DFT results

Calculations on tetragonal MgAu2O4 (I41/a) with r2SCAN meta-GGA yield a density of 9.66 g/cm³.
With r2SCAN meta-GGA, we obtain for monoclinic Hf3TaB4 (Pm) a formation energy of -0.8 eV/atom.
Calculations on orthorhombic Ta3V2Mo3 (Immm) with r2SCAN meta-GGA yield a shear modulus of 86.1 GPa, a Young's modulus of 229 GPa, a Poisson ratio of 0.33, a density of 12.2 g/cm³, a hydrostatic bulk modulus of 224 GPa and a universal anisotropy index of 0.29.
Calculations on Sn-119 Mossbauer data on orthorhombic AgCrSnSe3 (Cmcm) with r2SCAN meta-GGA yield an isomer shift against CaSnO3 or SnO2 (Sn) of 2.75 mm/s, a quadrupole splitting (Sn) of 1.23 mm/s, a field gradient Vzz (Sn) of -14.7 ×10²¹ V/m² and a field gradient's asymmetry (Sn) of 0.27.
Calculations on orthorhombic ScZrZn4 (Immm) with r2SCAN meta-GGA yield a colour CIELAB (L*) of 75, a colour CIELAB (a*) of 3, a colour CIELAB (b*) of 7 and a colour CIELAB (C*) of 7.
With r2SCAN meta-GGA, we obtain for triclinic PbPt2O4 (P-1) an elastic constant (C45) of 9.8 GPa, an elastic constant (C46) of 4.4 GPa and an elastic constant (C56) of 6.5 GPa.
Calculations on SrMg11Ag (C2/m) with r2SCAN meta-GGA yield a unscreened plasma energy of free electrons of 4.87 eV, a least unscreened plasma energy over polarisations of 4.60 eV, a lowest plasmon of 10.33 eV, a plasmonic quality −ε1/ε2 at 633 nm of 1.5, a sunlight absorbed by an opaque piece of 18 % and a daylight through a 10 nm film of 25 %.
Calculations on Cs2LiTbCl6 (Fm-3m) with r2SCAN+rVV10 yield a volume of 28 Å³/atom.